Al₅NbTi₂ (Pmmm, No. 47)
functional: DFT (PBEsol)
average volume per atom: 15.8 Å³ per atom

VCa₂I₆ (P3̄1m, No. 162)
functional: r²SCAN+D3(BJ)
average volume per atom: 37.9 Å³ per atom

B₃P₂Sb (Imm2, No. 44)
functional: r2SCAN meta-GGA
average volume per atom: 13.5 Å³ per atom

GeZr2S3Se3 (P3m1)
functional: vdW-DF2
average volume per atom: 25.9 Å³ per atom